DFT results

r2SCAN+rVV10 run on polar o-ZrO2 with 3.12% of the cations replaced by Sr and 1.56% of the O sites left vacant as compensation, (001) film, +1% biaxial strain, one Zr31SrO63 SQS finished: calculated density = 5.880 g/cm³, effective polar phonon frequency ω_eff = 290 cm⁻¹